{"compound": "Ga4Cl7", "space_group": "R-3m, #166", "system": "pressure: 4 GPa", "method": "rev-vdW-DF2", "directionally averaged hole effective mass (harmonic mean) [m_0]": 2.033}